Compound, Symmetry, Method, Remark, Enthalpy of formation [eV per atom]
K3Ta2AsS11, Cc, B3LYP, it relaxed far from the starting structure, -0.97